DFT results

crystal & space group & method & largest principal refractive index in the long-wavelength limit & E$_0$ (Wemple-DiDomenico model) [eV] \\
\hline
Ti3GeO8 & C222 & r²SCAN with the gap of HSE06, with independent particles & 2.20 & 7.7 \\
Cs$_2$SiSe$_3$ & #12 & r²SCAN+rVV10 with the gap of HSE06, with independent particles & 2.07 & 6.8 \\